We ran r2SCAN+rVV10 on Fm-3m PtIn2(111) on P-6m2 GaSe(0001) (remark: this method failed a lab check: work of separation) and found that its W_sep is 0.321 J/m2.

We ran r2SCAN+rVV10 on Cmce P(010)/Pnma MoO3(100) and found that its W_sep is 0.276 J/m2, its d_min (film–substrate) is 2.98 Å and its interfacial dipole shift is -1.96 eV.

When Fm-3m BaTe(100) on R-3m RbDyO2(10-14), fit 2 is calculated with r2SCAN+rVV10, the W_sep is 0.420 J/m2, the d_min (film–substrate) is 2.52 Å and the interfacial dipole shift is 1.13 eV.

When Fm-3m CaTe(100)/F-43m LuNiSb(100) is calculated with r2SCAN+rVV10, the W_sep is 1.61 J/m2, the d_min (film–substrate) is 2.68 Å and the interfacial dipole shift is -0.770 eV.

When Fm-3m MgO(100)/C2/c Li3TaO4(001) is calculated with r2SCAN+rVV10, the W_sep is 2.24 J/m2, the d_min (film–substrate) is 2.03 Å and the interfacial dipole shift is -0.795 eV.

When Fm-3m BaF2(111)/F-43m ZnTe(111)A, coincidence cell 3 is calculated with r2SCAN+rVV10, the W_sep is 0.628 J/m2, the d_min (film–substrate) is 2.10 Å and the interfacial dipole shift is -1.01 eV.

We ran r2SCAN+rVV10 on Fm-3m Pt(100)/I4/mcm AgAuF4(100) (remark: this method failed a lab check: work of separation) and found that its W_sep is 0.945 J/m2.

We ran r2SCAN+rVV10 on Fm-3m MgS(100)/Pnma Ca2GeO4(100) and found that its W_sep is 0.606 J/m2, its d_min (film–substrate) is 2.11 Å and its interfacial dipole shift is 2.20 eV.

When P-3m1 MgI2(0001)/P63/mmc GaS(0001) is calculated with r2SCAN+rVV10, the W_sep is 0.185 J/m2, the d_min (film–substrate) is 3.81 Å and the interfacial dipole shift is -0.0528 eV.

When Fm-3m RbF(100)/P21/c Ba2Bi2O5(100) is calculated with r2SCAN+rVV10, the W_sep is 0.200 J/m2, the d_min (film–substrate) is 2.57 Å and the interfacial dipole shift is -1.22 eV.

When P42/mnm MgF2(101)/Pmn21 Te2SO7(110), coincidence cell 2 is calculated with r2SCAN+rVV10, the W_sep is 0.620 J/m2, the d_min (film–substrate) is 1.99 Å and the interfacial dipole shift is -0.0982 eV.

When Ir(111)/LiTaO3(10−10) is calculated with r2SCAN+rVV10 (remark: this method failed a lab check: a work of adhesion's change between two substrates), the W_sep is 1.34 J/m2, the work of adhesion (capped at twice the metal surface energy) is 1.34 J/m2 and the wetting angle is 123 °.

When P4/nmm LaOF(100)/I-42d CuInS2(110) is calculated with r2SCAN+rVV10, the W_sep is 1.22 J/m2, the d_min (film–substrate) is 2.01 Å and the interfacial dipole shift is -2.67 eV.

We ran r2SCAN+rVV10 on I41/amd TiO2(101)/Fd-3m La2Hf2O7(110) and found that its W_sep is 1.15 J/m2, its d_min (film–substrate) is 1.86 Å and its interfacial dipole shift is 1.66 eV.

When R-3c Al2O3(01-12)/Pnma GeSe(100) is calculated with r2SCAN+rVV10, the W_sep is 0.485 J/m2, the d_min (film–substrate) is 2.68 Å and the interfacial dipole shift is -0.175 eV.

When Pnma GeSe(100)/Pnma SnS(100) is calculated with r2SCAN+rVV10, the W_sep is 0.524 J/m2, the d_min (film–substrate) is 3.45 Å and the interfacial dipole shift is 0.0257 eV.

We ran r2SCAN+rVV10 on P21/c TaON(100)/P-1 HfZrO4(001) [baddeleyite (001)] and found that its W_sep is 2.68 J/m2, its d_min (film–substrate) is 2.02 Å and its interfacial dipole shift is 0.851 eV.

When Fm-3m RbCl(100)/Fm-3m BaS(100), coincidence cell 2 is calculated with r2SCAN+rVV10, the W_sep is 0.232 J/m2, the d_min (film–substrate) is 3.60 Å and the interfacial dipole shift is 0.0607 eV.

We ran r2SCAN+rVV10 on P6/mmm ScB2(0001) on 4H SiC(0001)B, fit 3 (remark: this method failed a lab check: work of separation) and found that its W_sep is 5.87 J/m2.

We ran r2SCAN+rVV10 on Pm-3m Sr3SnO(110)/P63/mcm Ti5Si3(10-10) and found that its W_sep is 1.51 J/m2, its d_min (film–substrate) is 3.02 Å and its contact potential difference Φ(film) − Φ(substrate) is -1.81 eV.

When Pnma PbCl2(001) on R-3m KLuS2(10-14), fit 2 is calculated with r2SCAN+rVV10, the W_sep is 0.467 J/m2, the d_min (film–substrate) is 2.75 Å and the interfacial dipole shift is 0.102 eV.

We ran r2SCAN+rVV10 on Pm-3m BaSnO3(100) on P-3m1 La2O2S(0001) and found that its W_sep is 1.39 J/m2, its d_min (film–substrate) is 2.02 Å and its interfacial dipole shift is 0.189 eV.

When bilayer MoSe2 is calculated with r2SCAN+rVV10 (remark: this method failed a lab check: work of separation), the work of separation W_sep is 0.353 J/m2.

We ran r2SCAN+rVV10 on W(110) on AlF3(11−20) (rhombohedral trifluoride structure) (remark: this method failed a lab check: a work of adhesion's change between two substrates) and found that its W_sep is 0.640 J/m2, its work of adhesion (capped at twice the metal surface energy) is 0.638 J/m2 and its wetting angle is 147 °.

We ran r2SCAN+rVV10 on P-3m1 Sb2Te(0001)/P63/mmc Nb2AlC(0001) and found that its W_sep is 2.09 J/m2, its d_min (film–substrate) is 2.72 Å and its contact potential difference Φ(film) − Φ(substrate) is -0.739 eV.

We ran r2SCAN+rVV10 on I4/mcm CuAl2(101)/P63mc AlN(10-10) (remark: this method failed a lab check: work of separation) and found that its W_sep is 2.02 J/m2.

We ran r2SCAN+rVV10 on I4/mmm Gd2BiO2(101)/Pbca HfO2(010) (remark: this method failed a lab check: work of separation) and found that its W_sep is 2.23 J/m2.

When Pnma LaCrO3(100) on Pm-3m SrTiO3(110) is calculated with r2SCAN+rVV10, the W_sep is 3.32 J/m2, the d_min (film–substrate) is 1.92 Å and the interfacial dipole shift is -0.194 eV.

When I4mm BaSrTi2O6(110) [perovskite (100)]/I41/a SrMoO4(001) is calculated with r2SCAN+rVV10, the W_sep is 1.18 J/m2, the d_min (film–substrate) is 2.19 Å and the interfacial dipole shift is 1.02 eV.

When Fm-3m NaBr(100)/Pnma Sb2Se3(100) is calculated with r2SCAN+rVV10, the W_sep is 0.171 J/m2, the d_min (film–substrate) is 3.26 Å and the interfacial dipole shift is 0.00199 eV.

We ran r2SCAN+rVV10 on Fm-3m Mg2Si(110) on Pm-3m CsBr(110) and found that its W_sep is 0.498 J/m2, its d_min (film–substrate) is 3.15 Å and its interfacial dipole shift is 2.42 eV.

When Pnma SrHfO3(010)/P63/mmc InGaO3(11-20) is calculated with r2SCAN+rVV10, the W_sep is 2.21 J/m2, the d_min (film–substrate) is 1.99 Å and the interfacial dipole shift is -2.68 eV.